Calculated properties

Calculations on K2SnNbO6 (space group Fm-3m) with SCAN yield a volume per atom of 13.3 Å^3/atom. Calculations on monoclinic RbCl2 (space group C2/m) (keeping the CsCl2 lattice) with PET-OMAD-S (machine-learned potential) (remark: without LO-TO splitting) yield a highest optical phonon frequency at Γ of 371 cm^-1. Calculations on K2ThBr6 (space group P-31m) (+2% uniaxial strain along [11-20]) with HSE06+D3(BJ) (remark: doubtful: the k-points may have missed a band edge, or a crossing of bands) yield a calculated band gap of 5.56 eV. With DD-RSH-CAM, we obtain for KCuCl2 (space group I-42d) (-0.75% biaxial strain in the (001) plane) a calculated direct band gap of 5.337 eV. With r²SCAN, we obtain for cubic Hf3In (space group Pm-3n) (keeping the Ta3In lattice) a ⟨d_NN⟩ of 2.730 angstrom and a mean distance between the hafnium site and the 14 closest atoms of 3.082 angstrom. With r²SCAN, we obtain for NbPtSi (space group P63mc) a ρλ figure of merit for c-axis transport of 18.16 10⁻¹⁶ Ω m². With r²SCAN, we obtain for trigonal Co5Pd (space group P-3m1) (under an applied pressure of 5 GPa) a density of states within about 0.2 eV of the Fermi energy of 0.760 states/eV per atom, a spin polarization near the Fermi level of -63.52 % and a largest local magnetic moment (spin contribution) of 1.994 μB. Calculations on orthorhombic MgHg3STe3 (space group Amm2) with optPBE-vdW (remark: without LO-TO splitting) yield a highest optical phonon frequency at Γ of 257 cm^-1. With r²SCAN, we obtain for rhombohedral GaAl2B2As5 (space group R3m) (remark: without LO-TO splitting) a highest optical phonon frequency at Γ of 639 cm^-1. Calculations on rhombohedral InGaPAs (space group R3m) ((0001) biaxial strain, ε = -3%) with rev-vdW-DF2 yield a volume per atom of 23.6 Å^3/atom. Calculations on ZrSn2S5Se (space group P3m1) (-0.8% biaxial strain in the (0001) plane) with r²SCAN+D3(BJ) yield a lowest zone-center optical phonon frequency (negative if imaginary) of 21.24 cm^-1. Calculations on cubic K2SiH6 (space group Fm-3m) with r²SCAN yield a G_VRH of 12.94 GPa, a Young's modulus E in the Hill approximation of 32.24 GPa, a single-crystal elastic constant C11 of 36.83 GPa, a single-crystal elastic constant C12 of 13.34 GPa and a single-crystal elastic constant C44 of 13.80 GPa.